According to HSE06 on r²SCAN geometries, an O atom (bonded to 1 In, 1 Ga and 1 Zn; 2.69 Å from the defect) at interstitial H (charge +1; as a hydroxyl; nearest metals Zn at 2.4 Å, In at 2.6 Å, Zn at 2.6 Å, Ga at 2.7 Å and In at 2.8 Å) in amorphous indium gallium zinc oxide with an atomic ratio of In:Ga:Zn = 2:1:1 (remark: such values missed their lab check; a learned potential made the glass; includes a lasting rearrangement of the glass) has a ¹⁷O NMR quadrupolar coupling parameter C_Q of 5.77 MHz. According to DD-r²SCAN, Se on a lattice site in diamond (carbon) (lowest-energy configuration for each charge state) has a relaxation volume ΔV_rel of the 0 charge state of 13.0 Å3, a formation energy sensitivity to equibiaxial tensile strain in the (001) plane for the defect with charge 0, ∂E_form/∂ε of -679 meV/%, a strain derivative of the defect formation energy for uniaxial stress along [110] (tensile strain positive), charge state 0, minimum over defect orientations of -453 meV/% and a maximum ∂E_form/∂ε over orientations, uniaxial tension along [110] with lateral relaxation, charge state 0 of -219 meV/%. According to r²SCAN+rVV10, Cr_Te in free-standing monolayer 2H-MoTe2 (remark: not checked against measurements) has a formation energy when neutral (from bcc Cr and solid Te) of 3.26 eV. At the r2SCAN meta-GGA level, an O atom (bonded to 3 Zn; 3.30 Å from the defect) at an O vacancy holding one H (charge -1; as H on metal; the missing O was bonded to 1 Ga and 2 Zn; nearest metals Zn at 1.6 Å, Ga at 1.7 Å, Zn at 2.1 Å, Zn at 2.8 Å and Zn at 3.7 Å) in a-InGaZnO4 at a low density of 5.24 g/cm³ (remark: not checked against measurements; a learned potential made the glass; it may ionize in a larger cell; metals trap two of the electrons, and in HSE06 such forms are almost never as stable as charge +1; without the cell's charged background, about 0.2 eV higher per unit of positive charge; with the core hole its sign may differ) shows an initial-state O 1s binding energy relative to the average for oxygen in the defect-free film of -0.69 eV and an initial-state O 1s core-level binding energy shift relative to the same atom in the defect-free structure of -0.02 eV.